CePd2In in #194, (10-10)-oriented surface, film 4.0 angstroms in thickness | PET-OMat-S (machine-learned potential) | surface energy σ: 0.88 J/m^2
RbBS2 in #167, (11-20)-oriented surface, film 7.9 angstroms in thickness | PET-OMAD-S (machine-learned potential) | surface energy σ: 0.19 J/m^2
Fe4CoSi in #123, (110)-oriented surface, film 7.9 angstroms in thickness | r2SCAN | surface energy σ: 2.08 J/m^2
CaPd2Sn in #194, (10-10)-oriented surface, film 7.9 angstroms in thickness | r2SCAN+D3(BJ)-ATM | surface energy σ: 1.36 J/m^2
Si2CGe in #8, (010)-oriented surface, film 5.0 angstroms in thickness | r2SCAN | surface energy σ: 1.27 J/m^2
WMoCrC3 in #156, (11-20)-oriented surface, film 7.1 angstroms in thickness | MACE-MPA-0 (machine-learned potential) | surface energy σ: 3.21 J/m^2
RbInPo in #63, (001)-oriented surface, film 13.8 angstroms in thickness | HSE06 (remark: doubtful: it includes the strain energy of another functional's geometry) | surface energy σ: 0.28 J/m^2
MgTiAu4 in #123, (110)-oriented surface, film 9.6 angstroms in thickness | r2SCAN+SOC (remark: doubtful: it includes the strain energy of another functional's geometry) | surface energy σ: 1.12 J/m^2
Ir2NiO6 in #136, (001)-oriented surface, film 18.5 angstroms in thickness | BEEF-vdW (remark: doubtful: it includes the strain energy of another functional's geometry) | surface energy σ: 2.22 J/m^2
Co3Ge2 in #166, (10-11)-oriented surface, film 8.3 angstroms in thickness | MACE-MPA-0 (machine-learned potential) | surface energy σ: 1.43 J/m^2
Ti3Ru in Cmcm, (010) surface, 17.7 Å film | HSE12s (remark: doubtful: it includes the strain energy of another functional's geometry) | surface energy σ: 2.11 J/m^2
BaSrPdAl in #160, (11-20)-oriented surface, film 8.8 angstroms in thickness | r2SCAN | surface energy σ: 0.56 J/m^2
K4AgCl5 in #79, (100)-oriented surface, film 9.5 angstroms in thickness | r2SCAN+D4 (remark: doubtful: it includes the strain energy of another functional's geometry) | surface energy σ: 0.23 J/m^2
MgCd2STe2 in #44, (010)-oriented surface, film 19.9 angstroms in thickness | HSE06 | surface energy σ: 0.23 J/m^2
Ru3Co in #194, (0001)-oriented surface, film 8.3 angstroms in thickness | MS0 (remark: doubtful: it includes the strain energy of another functional's geometry) | surface energy σ: 2.86 J/m^2
BaMgAu2Zn2 in #164, (10-10)-oriented surface, film 7.8 angstroms in thickness | HISS (remark: doubtful: it includes the strain energy of another functional's geometry) | surface energy σ: 0.76 J/m^2
Fe2Zr3Si4 in C2/m, (010) surface, 7.8 Å film | PBEsol | surface energy σ: 2.36 J/m^2
Ti2Mo3Si4 in #14, (100)-oriented surface, film 12.3 angstroms in thickness | mBEEF (remark: doubtful: it includes the strain energy of another functional's geometry) | surface energy σ: 1.87 J/m^2
YbNi2P2 in #139, (100)-oriented surface, film 5.8 angstroms in thickness | MACE-MPA-0 (machine-learned potential) | surface energy σ: 1.39 J/m^2
ScNiSn in #216, (110)-oriented surface, film 4.3 angstroms in thickness | vdW-DF-cx (remark: doubtful: it includes the strain energy of another functional's geometry) | surface energy σ: 1.54 J/m^2
GaTaO4 in Pbcn, (010) surface, 5.8 Å film | r2SCAN+D3(BJ) | surface energy σ: 0.93 J/m^2
NiAl2 in #12, (100)-oriented surface, film 6.4 angstroms in thickness | MACE-MPA-0 (machine-learned potential) | surface energy σ: 1.06 J/m^2
Sc3ZnN in Cmcm, (110) surface, 9.4 Å film | HSE06 (remark: doubtful: it includes the strain energy of another functional's geometry) | surface energy σ: 1.43 J/m^2
CoPt8 in #139, (110)-oriented surface, film 5.8 angstroms in thickness | r2SCAN | surface energy σ: 1.97 J/m^2
Sc3Ir2Cu in #123, (110)-oriented surface, film 8.9 angstroms in thickness | HSE06 (remark: doubtful: it includes the strain energy of another functional's geometry) | surface energy σ: 1.73 J/m^2
MgLaY in I4mm, (100) surface, 3.7 Å film | HSE06 (remark: doubtful: it includes the strain energy of another functional's geometry) | surface energy σ: 0.94 J/m^2
Pd7InSb2 in #139, (100)-oriented surface, film 6.0 angstroms in thickness | PET-MAD-S 1.6 (machine-learned potential) | surface energy σ: 1.21 J/m^2
Mg4ZrAg5 in P4/mmm, (110) surface, 8.9 Å film | GAM (remark: doubtful: it includes the strain energy of another functional's geometry) | surface energy σ: 1.12 J/m^2
BaCu2In in #194, (10-10)-oriented surface, film 3.9 angstroms in thickness | LDA (remark: doubtful: it includes the strain energy of another functional's geometry) | surface energy σ: 1.01 J/m^2
CaBe2N2 in I4/mcm, (100) surface, 8.3 Å film | HSE06 | surface energy σ: 2.51 J/m^2
La2Ag2SiSn in #156, (11-20)-oriented surface, film 4.6 angstroms in thickness | HSE06 (remark: doubtful: it includes the strain energy of another functional's geometry) | surface energy σ: 1.01 J/m^2
In2Ga3AsSb4 in #44, (100)-oriented surface, film 6.6 angstroms in thickness | WC (remark: doubtful: it includes the strain energy of another functional's geometry) | surface energy σ: 0.54 J/m^2